* Sc6Fe16Ga7 (Fm-3m): r²SCAN mass density 6.38 g/cm³, E_compound − E_competing phases 98 meV atom⁻¹, cohesive energy per atom 4.30 eV per atom, total DOS at the Fermi energy 0.50 per eV per atom
* rhombohedral chromium sesquisulfide: r²SCAN compression modulus 74 GPa
* BaInBi (P3m1): a learned potential, on a structure that the potential relaxed and DFT didn't mean atomic volume of the structure optimised with a machine-learned potential and not with DFT 36.35 Å3/atom, E_f (MLIP energy and geometry, not DFT-relaxed) -0.686 eV per atom, energy relative to competing phases from a machine-learning potential, on a geometry optimized with the potential but not with DFT 70 meV atom⁻¹
* InAlSb2 (I-42d), start: r²SCAN: G₀W₀@r2SCAN lowest direct r2SCAN+G0W0 bandgap 1.40 eV, Eg,dir − Eg (G0W0 on r2SCAN) 0.00 eV
* WRe2N (P-6m2): r²SCAN volume per atom 12.5 Å3/atom
* GaSn2Si2 (I-4): r2SCAN+rVV10 shear modulus μ 19 GPa, Young's modulus E 52 GPa
* NaCaLa6Al12Th8Si12O20 (R-3m), gap: HSE06, wavelength: 365, period: 100, width: 30, height: 150: r2SCAN, with independent particles refractive index n of the film at 365 nm 3.17, extinction coefficient k of the film at 365 nm 2.09
* ordered Cd0.5Zn0.5O (Pna21): r²SCAN ΔEf -1.41 eV per atom
* ScSbO4 (Pnc2): r2SCAN, Reuss's bound at 300 K Reuss bulk modulus KR at 300 K (r2SCAN) 179.7 GPa
* TcTeSe (F-43m), (100) face: r2SCAN+rVV10 surface energy γ 0.69 J/m²
* Y4Al4O11 (P1), (1-12) face: r²SCAN surface energy γ 1.53 J/m²
* La6IrO12 (R-3): Boltzmann equation in r2SCAN fraction of the phonon thermal conductivity carried by interband tunneling at 300 K (r2SCAN BTE) 9.35 %, mean relative phonon linewidth at 300 K (BTE, r2SCAN) 2.47 %